Simulation summary

We ran GGA-PBEsol on the (001) surface of Pd-Hg compound PdHg [P213, #198] (thickness t = 7.8 Å) and found that its surface energy is 0.87 J/m2.

When the (11-20) surface of Zn3Mg2S4Te [R3m, #160] (thickness t = 7.9 Å) is calculated with WC (remark: doubtful: it includes the strain energy of another functional's geometry), the surface energy is 0.37 J/m2.

When a neutral Se-on-S antisite (site 2 of 3) in Pb7SnS4Se4 [P2/m] (32-atom cell) is calculated with revTPSS, the calculated gap between filled and empty levels is 0.075 eV.

When the (10-10) surface of HgZnO2 (mercury zinc oxide) [R-3m, #166] (thickness t = 4.6 Å) is calculated with DFT-LDA, the surface energy is 1.48 J/m2.

We ran GGA-PBEsol on CaLa2SnN [P4/mmm] and found that its density of states within about 0.4 eV of the Fermi level is 0.478 states/eV per atom.

When a neutral Ir-on-Ti antisite in Ti2Ir6B [P4/mmm] (36-atom cell) is calculated with GAM, the density of states within about 0.4 eV of the Fermi level is 0.642 states/eV per atom.

When the (110) surface of Nb-V-Ru compound Nb4VRu [P4/mmm, #123] (thickness t = 11.2 Å) is calculated with r2SCAN+SOC, the surface energy is 2.47 J/m2.

When a neutral vacant Sc site in Sc6BiO12 (scandium bismuth oxide) [R-3, #148] (cell size N_atoms = 38) is calculated with GGA-PBEsol (remark: doubtful: this method may have relaxed the cell to another structure than the given one), the density of states within about 0.4 eV of the Fermi level is 0.660 states/eV per atom.

When the Fe-Co-Pt-Ni compound FeCoPt4Ni6 [Immm, #71] is calculated with r2SCAN meta-GGA, the mean distance from Co to its 12 nearest neighbours is 2.573 Å.

We ran MS1 on AgBaSbSe3 [P21/m, #11] and found that its formation energy is -0.85 eV/atom.

When half-Heusler RuHfSb is calculated with GGA-PBEsol, the density of states within about 0.4 eV of the Fermi level is 1.027 states/eV per atom.

When a neutral vacant La site in La2Pd3AuAs4 (lanthanum palladium gold arsenide) [P-4m2, #115] (30 atoms per supercell, pure elements as reference) is calculated with GGA-PBEsol, the formation energy is 4.40 eV.

We ran LDA (VWN) on the (110) surface of Ru-Ir-Zn compound Ru2Ir3Zn [P4/mmm, #123] (thickness t = 7.6 Å) and found that its density of states within about 0.2 eV of the Fermi level is 1.163 states/eV per atom.

We ran r2SCAN+rVV10 on Mo2VSe6 (molybdenum vanadium selenide) [Cm, #8] and found that its magnetic moment is 0.09 μB/atom.

When a neutral vacant Ni site in NiGeP3 [Cc, #9] (cell size N_atoms = 30) is calculated with r2SCAN+rVV10, the density of states within about 0.4 eV of the Fermi level is 0.264 states/eV per atom.

When a neutral K vacancy (site 1 of 2) in K2NaSbCl6 [R3] (30-atom cell) is calculated with TASK, the net spin moment of the cell is 1 μB and the largest spin moment on one atom is 0.254 μB.

When I substituting for Br in NaBrF2 [P63/mmc, #194] (1 out of 8) is calculated with GGA-PBEsol, the substitution energy is -0.30 eV.

We ran MGGAC on the Ni-Au-Ag-In compound Ni6AuAg3In2 [P3m1, #156] and found that its density of states within about 0.4 eV of the Fermi level is 0.921 states/eV per atom.

We ran r2SCAN+rVV10 on the Pd-Ag-Bi compound Pd9AgBi2 [P4/mmm, #123] and found that its density of states within about 0.4 eV of the Fermi level is 0.619 states/eV per atom.

We ran r2SCAN+SOC on Si substituting for Al (14-fold site) in Sc-Ti-Ni-Al compound ScTiNi4Al2 [P4/mmm, #123] (1 out of 8) and found that its density of states within about 0.4 eV of the Fermi level is 0.635 states/eV per atom.

We ran GGA-PBEsol on Ba substituting for Ti (6-fold site) in Ti3C2Si [P63/mmc] (1 in 24) and found that its lattice constant a is 3.085 Å, its lattice constant c is 17.84 Å, its mean distance from the doped site to its 6 nearest neighbours is 2.456 Å and its change in volume per atom is 4.359 %.

We ran WC on the (10-10) surface of MgCu3Ga2 [P63/mmc] (10.8 Å film) and found that its density of states within about 0.2 eV of the Fermi level is 0.298 states/eV per atom.

We ran MACE-MPA-0 (machine-learned potential) on SrZnRhSn2 [P4/nmm] and found that its lowest optical phonon at the zone centre (negative if imaginary) is 32.42 cm⁻¹.

We ran r2SCAN meta-GGA on neutral C in an interstitial position in Pt-Cu-Zn compound PtCu3Zn4 [Pmma, #51] (cell size N_atoms = 32) and found that its density of states within about 0.4 eV of the Fermi level is 0.267 states/eV per atom.

When neutral P on the Al site (site 1 of 2) in Al4Ga2P3Sb3 [P-4m2, #115] (cell size N_atoms = 24) is calculated with SCAN+rVV10, the net spin moment of the cell is 0.000 μB and the largest spin moment on one atom is 0.000 μB.

We ran r2SCAN meta-GGA on the (101) surface of V-Pt-Ni compound V5Pt4Ni [P4/mmm, #123] (thickness t = 7.9 Å) and found that its surface energy is 2.71 J/m2.

We ran vdW-DF3-opt1 on a (110) film of GaN (about 8 Å thick, with Al for the outermost Ga) and found that its calculated band gap is 0.00 eV.

We ran GGA-PBEsol on MgZn2WO6 (magnesium zinc tungsten oxide) [R3, #146] and found that its lattice constant a is 5.166 Å and its lattice constant c is 13.81 Å.

When the (110) surface of Ru-Fe-Ga compound Ru4FeGa5 [P4/mmm, #123] (thickness t = 6.3 Å) is calculated with HSEsol, the magnetic moment is 0.41 μB/atom.

We ran DFT-LDA on Pd substituting for Ag in Ca2AgSi3 (calcium silver silicide) [Fmmm, #69] (1 out of 4) (remark: doubtful: it includes the strain energy of another functional's geometry) and found that its substitution energy is -1.26 eV.

When Cs substituting for Ba (site 2 of 3) in Ba5La3S8 [R-3m] (1 in 10) is calculated with r2SCAN meta-GGA, the substitution energy is 1.89 eV.

We ran HSE06 hybrid DFT on C substituting for P in AgCu2PS4 [Pmn21] (12.5% C) and found that its calculated gap between filled and empty levels is 0.000 eV.